Computed values

Compound & Method & Remark & Reaction energy (each species adsorbed separately) [eV] \\
\hline
CCHCH2CCCHCHC* fragmentation step giving CCHCH2CC* + CHCHC* on an Ru(0001) slab & optB88-vdW//rev-vdW-DF2 & not checked against measurements & 0.21 \\